First-principles data

ZnHfO3 [R3c, #161]
functional: MACE-MPA-0+D3(BJ) (machine-learned potential)
volume per atom: 11.7 Å3/atom